DFT results

Calculations on substitutional phosphorus on the silicon site adjacent to a silicon vacancy defect in 4H-SiC (4H polytype, charge 0, spin 3/2, on the hexagonal site of Si and the quasi-cubic site of Si, about Cs symmetry, nucleus: C with 3 Si at 1.83 to 1.84 Å, with the most spin) with DFT-HSE06 yield a principal ¹³C hyperfine value (smallest in size) of 21.4 MHz, a principal ¹³C hyperfine value (middle in size) of 21.5 MHz, a principal ¹³C hyperfine value (largest in size) of 80.5 MHz and a core-polarization part of the isotropic ¹³C hyperfine coupling of -22.6 MHz.
Calculations on fluorine at a substitutional site in cubic diamond (C) (charge -2, spin 1/2, about Cs symmetry, nucleus: C with 4 C at 1.53 to 1.55 Å, 2.33 Å from the atom with the most spin, mean of 2 alike) with DFT-HSE06 yield a principal ¹³C hyperfine value (smallest in size) of 29.0 MHz, a principal ¹³C hyperfine value (middle in size) of 29.4 MHz, a principal ¹³C hyperfine value (largest in size) of 38.8 MHz and a core-polarization part of the isotropic ¹³C hyperfine coupling of -2.43 MHz.